{"formula": "the reaction Ir(EtCp)(chd)* → Ir(cyclo[CH2CHCHCHCHCH])(EtCp)* + H* on Ir(211) precovered with 7.7 CO per nm²", "case": "1.82 nm² cell, chd: 1,3-cyclohexadiene", "xc": "harmonic transition-state theory on r2SCAN+rVV10//rev-vdW-DF2", "remark": "the same calculation in rev-vdW-DF2 missed its lab check on clean surfaces' barriers; may be too fast, as any rise to the separated fragments isn't counted", "log10 of the reaction probability per collision from the gas (300 °C, if the layer doesn't block it)": 0.0}
{"formula": "the reaction Ru(CH2CHCHCH2)(CO)3* → Ru(CO)3* + CH2CHCHCH2* on Ru(0001) precovered with 7.5 NH per nm²", "case": "1.59 nm² cell", "xc": "harmonic transition-state theory on optB88-vdW//rev-vdW-DF2", "remark": "the same calculation in rev-vdW-DF2 missed its lab check on clean surfaces' barriers; the layer has a lower arrangement that the search missed; no saddle, and the path may rise further; may be too fast, as any rise to the separated fragments isn't counted", "log10 of the reaction probability per collision from the gas (300 °C, if the layer doesn't block it)": 0.0}
{"formula": "HCOOH* → HCO* + OH* on N(CH3)2-precovered Mo(321) (3.6 N(CH3)2/nm²)", "case": "supercell area of 1.11 nm²", "xc": "harmonic transition-state theory on r2SCAN+rVV10//rev-vdW-DF2", "remark": "the same calculation in rev-vdW-DF2 missed its lab check on clean surfaces' barriers; any barrier to entering the layer is left out; only an estimate, as no saddle converged", "log10 of the reaction probability per collision from the gas (300 °C, if the layer doesn't block it)": 0.0}
{"formula": "reaction Rh(CH2CHCHCH2)(Cp)* → Rh(CH2CHCHCH2)* + (Cp)* on Rh(111) precovered with 5.7 NH per nm²", "case": "supercell area of 1.57 nm²", "xc": "harmonic transition-state theory on r2SCAN+rVV10//rev-vdW-DF2", "remark": "the same calculation in rev-vdW-DF2 missed its lab check on clean surfaces' barriers; the slab's lower magnetic state isn't used; may be too fast, as any rise to the separated fragments isn't counted", "log10 of the reaction probability per collision from the gas (300 °C, if the layer doesn't block it)": 0.0}